formula	symmetry	case	theory	ionization potential [eV]
InSb2S4Cl(001)	C2/m, No. 12	top layer SbS, then S, from the bulk band edges	DFT-HSE06	5.76
Sr2WO5(001)	Pnma, No. 62	top layer Sr, then O, from the bulk band edges	DFT-r2SCAN	4.36